According to r²SCAN, a Ga atom (bonded to 4 O at 1.80 to 1.91 Å) in a-InGaZnO4 cooled at a rate of 270 × 10¹² K/s (defect-free, melt-quenched sample 2) (remark: such values missed their lab check; a learned potential made the glass) has a quadrupole coupling C_Q of ⁷¹Ga of 19.8 MHz and a field-gradient asymmetry η of 0.18.